First-principles data

Q: What does HSE06 on r2SCAN geometries give for an In atom (bonded to 6 O; 3.44 Å from the defect) at interstitial H (charge +1; as a hydroxyl; nearest metals Zn at 2.5 Å, Ga at 2.5 Å, In at 2.6 Å, In at 3.4 Å and In at 3.4 Å) in a-InGaZnO4 (remark: such values missed their lab check, which had only other elements; a learned potential made the glass)?
A: The quadrupole coupling constant C_Q of ¹¹⁵In is 319 MHz.

Task: estimate the HSE06 on r2SCAN geometries result for an In atom (bonded to 6 O; 3.19 Å from the defect) at interstitial H (charge -1; as a hydroxyl; nearest metals In at 2.7 Å, In at 2.7 Å, In at 2.8 Å, In at 3.0 Å and In at 3.1 Å) in a-In2O3 (remark: such values missed their lab check, which had only other elements; a learned potential made the glass; it may ionize in a larger cell; metals trap two of the electrons, and in HSE06 such forms are almost never as stable as charge +1).
Answer: quadrupole coupling constant C_Q of ¹¹⁵In 199 MHz

Q: What does LAK on r2SCAN geometries give for an In atom (bonded to 6 O at 2.10 to 2.34 Å) in amorphous In-Ga-Zn-O (In:Ga:Zn = 2:1:1) (defect-free, melt-quenched sample 2) (remark: such values missed their lab check, which had only other elements; a learned potential made the glass)?
A: The quadrupole coupling constant C_Q of ¹¹⁵In is -100 MHz.

Task: estimate the LAK on r2SCAN geometries result for an In atom (bonded to 5 O; 3.72 Å from the defect) at interstitial H (charge -1; as H on metal; nearest metals In at 1.8 Å, In at 2.2 Å, In at 2.5 Å, In at 3.0 Å and In at 3.2 Å) in non-crystalline In-Ga oxide of metal composition In:Ga = 2:1 (remark: such values missed their lab check, which had only other elements; a learned potential made the glass; usually not the lowest form at this charge; includes a lasting rearrangement of the glass).
Answer: quadrupole coupling constant C_Q of ¹¹⁵In -208 MHz